[r2SCAN+rVV10] La3ScS6 (space group P2_1/m, no. 11): mean net atomic charge of La from Bader analysis = 1.92 e, mean net atomic charge of Sc from Bader analysis = 1.90 e, mean net atomic charge of S from Bader analysis = -1.28 e
[r²SCAN] Sc2NbCu (space group P4/mmm, no. 123): mean net atomic charge of Sc from Bader analysis = 1.34 e, mean net atomic charge of Nb from Bader analysis = -1.24 e, mean net atomic charge of Cu from Bader analysis = -1.44 e
[r²SCAN] RbY(SO4)2 (space group P-3, no. 147): mean net atomic charge of Rb from Bader analysis = 0.92 e, mean net atomic charge of Y from Bader analysis = 2.38 e, mean net atomic charge of S from Bader analysis = 4.11 e, mean net atomic charge of O from Bader analysis = -1.44 e
[r²SCAN] CaC4O4 (space group I4_1/amd, no. 141): mean net atomic charge of Ca from Bader analysis = 1.70 e, mean net atomic charge of C from Bader analysis = 0.86 e, mean net atomic charge of O from Bader analysis = -1.29 e
[r²SCAN] Fe2Ni5 (space group C2/c, no. 15): mean net atomic charge of Fe from Bader analysis = 0.43 e, mean net atomic charge of Ni from Bader analysis = -0.17 e
[r2SCAN+rVV10] C11H14N4O9Zn (space group P-1, no. 2): mean net atomic charge of Zn from Bader analysis = 1.36 e, mean net atomic charge of C from Bader analysis = 0.71 e, mean net atomic charge of O from Bader analysis = -1.26 e, mean net atomic charge of N from Bader analysis = -1.09 e, mean net atomic charge of H from Bader analysis = 0.47 e
[r2SCAN+rVV10] C24H16Mo3N4O9 (space group C2, no. 5): mean net atomic charge of N from Bader analysis = -1.35 e, mean net atomic charge of H from Bader analysis = 0.11 e, mean net atomic charge of Mo from Bader analysis = 2.74 e, mean net atomic charge of C from Bader analysis = 0.17 e, mean net atomic charge of O from Bader analysis = -0.96 e
[r2SCAN+rVV10] C3H3F3NNaO3S (space group Pnma, no. 62): mean net atomic charge of Na from Bader analysis = 0.91 e, mean net atomic charge of C from Bader analysis = 0.95 e, mean net atomic charge of O from Bader analysis = -1.41 e, mean net atomic charge of N from Bader analysis = -1.39 e, mean net atomic charge of H from Bader analysis = 0.12 e, mean net atomic charge of S from Bader analysis = 3.53 e
[r²SCAN] Sc4CoRu2Sn (space group R-3m, no. 166): mean net atomic charge of Sc from Bader analysis = 1.48 e, mean net atomic charge of Co from Bader analysis = -1.09 e, mean net atomic charge of Ru from Bader analysis = -1.82 e, mean net atomic charge of Sn from Bader analysis = -1.17 e
[r2SCAN+rVV10] Y6GeSe4 (space group Cmcm, no. 63): mean net atomic charge of Y from Bader analysis = 1.51 e, mean net atomic charge of Ge from Bader analysis = -2.47 e, mean net atomic charge of Se from Bader analysis = -1.64 e
[r²SCAN] Mg4Ag (space group I4/mmm): mean net atomic charge of Mg from Bader analysis = 0.56 e, mean net atomic charge of Ag from Bader analysis = -2.23 e
[r2SCAN+U] Zn3Fe8GaO16 (space group Pm, no. 6): mean net atomic charge of Zn from Bader analysis = 1.35 e, mean net atomic charge of Fe from Bader analysis = 1.86 e, mean net atomic charge of Ga from Bader analysis = 1.93 e, mean net atomic charge of O from Bader analysis = -1.30 e
[r²SCAN] Sc4Ni3Cu (space group P4/mmm, no. 123): mean net atomic charge of Sc from Bader analysis = 1.49 e, mean net atomic charge of Ni from Bader analysis = -1.52 e, mean net atomic charge of Cu from Bader analysis = -1.37 e
[r²SCAN] kiddcreekite (Cu6SnWS8): mean net atomic charge of Cu from Bader analysis = 0.54 e, mean net atomic charge of Sn from Bader analysis = 1.53 e, mean net atomic charge of W from Bader analysis = 1.54 e, mean net atomic charge of S from Bader analysis = -0.79 e
[r²SCAN] SbP2O7 (space group Pna2_1, no. 33): mean net atomic charge of Sb from Bader analysis = 2.75 e, mean net atomic charge of P from Bader analysis = 3.89 e, mean net atomic charge of O from Bader analysis = -1.51 e
[r²SCAN] monoclinic Lu2O3 (space group C2/m, no. 12): mean net atomic charge of Lu from Bader analysis = 2.17 e, mean net atomic charge of O from Bader analysis = -1.45 e
[r²SCAN] LiNpSeS (space group R3m): mean net atomic charge of Li from Bader analysis = 0.91 e, mean net atomic charge of Np from Bader analysis = 1.82 e, mean net atomic charge of Se from Bader analysis = -1.35 e, mean net atomic charge of S from Bader analysis = -1.38 e
[r²SCAN] V5Mo2Cr (space group Pbam): mean net atomic charge of V from Bader analysis = 0.45 e, mean net atomic charge of Mo from Bader analysis = -0.92 e, mean net atomic charge of Cr from Bader analysis = -0.39 e
[r2SCAN+rVV10] Na3IBr2 (space group Immm, no. 71): mean net atomic charge of Na from Bader analysis = 0.87 e, mean net atomic charge of I from Bader analysis = -0.85 e, mean net atomic charge of Br from Bader analysis = -0.88 e
[r²SCAN] Ca7Pd2Au2 (space group Imm2): mean net atomic charge of Ca from Bader analysis = 1.28 e, mean net atomic charge of Pd from Bader analysis = -2.42 e, mean net atomic charge of Au from Bader analysis = -2.05 e
[r2SCAN+rVV10] InGe2SbTe5 (space group P3m1): mean net atomic charge of In from Bader analysis = 0.81 e, mean net atomic charge of Ge from Bader analysis = 0.37 e, mean net atomic charge of Sb from Bader analysis = 0.55 e, mean net atomic charge of Te from Bader analysis = -0.42 e
[r2SCAN+U] Nd3Ti4O12 (space group Pnma, no. 62): mean net atomic charge of Nd from Bader analysis = 2.23 e, mean net atomic charge of Ti from Bader analysis = 2.28 e, mean net atomic charge of O from Bader analysis = -1.32 e
[r²SCAN] Ti2Co5SiB2 (space group P4/mbm, no. 127): mean net atomic charge of Ti from Bader analysis = 1.48 e, mean net atomic charge of Co from Bader analysis = -0.41 e, mean net atomic charge of Si from Bader analysis = 0.21 e, mean net atomic charge of B from Bader analysis = -0.57 e
[r²SCAN] NaFeN (space group P2_1/c, no. 14): mean net atomic charge of Na from Bader analysis = 0.82 e, mean net atomic charge of Fe from Bader analysis = 0.79 e, mean net atomic charge of N from Bader analysis = -1.61 e